Calculated properties

Q: What does r2SCAN+rVV10 give for In₂Sn₂Bi [P3̄m1]?
A: The Drude plasma frequency is 8.16 eV, the r.m.s. Fermi speed is 11.8 ×10⁵ m/s, the resistivity–mean free path product (ρλ) is 9.04 ×10⁻¹⁶ Ω m², the minimum plasma frequency is 7.41 eV, the maximum plasma frequency is 8.51 eV and the best-axis ρλ is 8.22 ×10⁻¹⁶ Ω m².